Calculated properties

compound & space group & system & functional & remark & Fermi-contact hyperfine coupling a for silicon-29 [MHz] & axial component b of the ²⁹Si hyperfine tensor (A∥ = a + 2b) [MHz] \\
\hline
4H-SiC & P63mc & Si on C's site next to interstitial F, 4H polytype, charge 0, spin 1/2, on the hexagonal site of C, about Cs symmetry, nucleus: Si with 4 C at 1.88 to 1.89 Å, 4.84 Å from the atom with the most spin & DD-PBE0 on HSE06 geometries & this charge is never the stable one; the isotropic part lacks core polarization & -14.5 & -2.92 \\
diamond cubic silicon & - & substitutional selenium dopant adjacent to a substitutional platinum dopant, charge +1, spin 1/2, about C1 symmetry, nucleus: Si with 4 Si at 2.35 to 2.36 Å, 5.93 Å from the atom with the most spin & r2SCAN on HSE06 geometries & sensitive to the k-mesh; the isotropic part lacks core polarization & -32.9 & -4.72 \\